MgTaNbO6 (P-421m), (100) surface, 9.5 Å film
functional: vdW-DF-cx
remark: doubtful: it includes the strain energy of another functional's geometry
surface energy per unit area: 1.32 J/m²

Ge$_6$Si$_5$Sn (Pm, #6)
functional: PET-MAD-S 1.6 (machine-learned potential)
formation energy per atom: 0.04 eV per atom